At the phonons at Γ and the response to a field (r2SCAN+rVV10) level, Sr3(BO3)As in P63/mmc (temperature: 900, bands: hse06, carriers: holes, doping: 19) shows a static permittivity, as AMSET was given it of 11.1 and a polar phonon's effective energy of 35 meV.
According to phonons at Γ and the response to a field (r2SCAN+rVV10), HgCd2Te3 in Cc has a static permittivity, as AMSET was given it of 13.8 and a polar phonon's effective energy of 15 meV.
At the phonons at Γ and the response to a field (r2SCAN) level, CuMgInTe3 in C2221 (temperature: 600, bands: hse06, carriers: holes, doping: 19) shows a static permittivity, as AMSET was given it of 10.9 and a polar phonon's effective energy of 24 meV.
According to phonons at Γ and the response to a field (r2SCAN+rVV10), Rb2Sn2O3 in R-3m has a static permittivity, as AMSET was given it of 8.7 and a polar phonon's effective energy of 38 meV.
According to phonons at Γ and the response to a field (r2SCAN+U), spinel disodium tungstate has a static permittivity, as AMSET was given it of 5.7 and a polar phonon's effective energy of 50 meV.
According to phonons at Γ and the response to a field (r2SCAN), K2Mg3SiP4 in Ibam (temperature: 900, bands: hse06, carriers: holes, doping: 19) has a static permittivity, as AMSET was given it of 12.1 and a polar phonon's effective energy of 23 meV.
According to phonons at Γ and the response to a field (r2SCAN), scheelite-type zirconium germanate has a static permittivity, as AMSET was given it of 17.1 and a polar phonon's effective energy of 73 meV.
According to phonons at Γ and the response to a field (r2SCAN+rVV10), MgCdTeS in R3m has a static permittivity, as AMSET was given it of 8.5 and a polar phonon's effective energy of 34 meV.
According to phonons at Γ and the response to a field (r2SCAN), Ca4PBr5 in C2/m has a static permittivity, as AMSET was given it of 7.3 and a polar phonon's effective energy of 29 meV.
According to phonons at Γ and the response to a field (r2SCAN), fersmite (calcium metaniobate) has a static permittivity, as AMSET was given it of 19.0 and a polar phonon's effective energy of 70 meV.
At the phonons at Γ and the response to a field (r2SCAN+rVV10) level, CuCdAuSiTe4 in I-4 shows a static permittivity, as AMSET was given it of 15.4 and a polar phonon's effective energy of 12 meV.
According to phonons at Γ and the response to a field (r2SCAN+rVV10), Bi4In2S9 in P-3c1 has a static permittivity, as AMSET was given it of 37.1 and a polar phonon's effective energy of 32 meV.
According to phonons at Γ and the response to a field (r2SCAN+rVV10), Mg3CdTe4 in P-4m2 has a static permittivity, as AMSET was given it of 7.9 and a polar phonon's effective energy of 28 meV.
At the phonons at Γ and the response to a field (r2SCAN+rVV10) level, HgAlSbTe in R3m shows a static permittivity, as AMSET was given it of 16.3 and a polar phonon's effective energy of 11 meV.
At the phonons at Γ and the response to a field (r2SCAN) level, Be2SnGeAs4 in I-4 shows a static permittivity, as AMSET was given it of 12.8 and a polar phonon's effective energy of 31 meV.
According to phonons at Γ and the response to a field (r2SCAN), Na2AgSb in Cmcm has a static permittivity, as AMSET was given it of 16.1 and a polar phonon's effective energy of 19 meV.
At the phonons at Γ and the response to a field (r2SCAN+rVV10) level, K2HgSnSe4 in I-42m shows a static permittivity, as AMSET was given it of 10.5 and a polar phonon's effective energy of 18 meV.
According to phonons at Γ and the response to a field (r2SCAN), Ag2BeSiTe4 in I-42m (temperature: 900, bands: hse06, carriers: holes, doping: 19) has a static permittivity, as AMSET was given it of 11.6 and a polar phonon's effective energy of 24 meV.
According to phonons at Γ and the response to a field (r2SCAN), Cd3O2S in Cc has a static permittivity, as AMSET was given it of 11.7 and a polar phonon's effective energy of 47 meV.
At the phonons at Γ and the response to a field (r2SCAN+rVV10) level, NaBiGeTe3 in P3m1 shows a static permittivity, as AMSET was given it of 79.2 and a polar phonon's effective energy of 19 meV.
At the phonons at Γ and the response to a field (r2SCAN+rVV10) level, WTeSe in P-3m1 shows a static permittivity, as AMSET was given it of 13.3 and a polar phonon's effective energy of 24 meV.
At the phonons at Γ and the response to a field (r2SCAN+rVV10) level, MgAl2SiN4 in Pmn21 (temperature: 900, bands: hse06, carriers: holes, doping: 19) shows a static permittivity, as AMSET was given it of 8.2 and a polar phonon's effective energy of 108 meV.
At the phonons at Γ and the response to a field (r2SCAN+rVV10) level, Na3AlAs2 in Ibam (temperature: 300, carriers: electrons, doping: 19) shows a static permittivity, as AMSET was given it of 14.2 and a polar phonon's effective energy of 22 meV.
At the phonons at Γ and the response to a field (r2SCAN+rVV10) level, Ga2GeTe in I-42d shows a static permittivity, as AMSET was given it of 16.1 and a polar phonon's effective energy of 23 meV.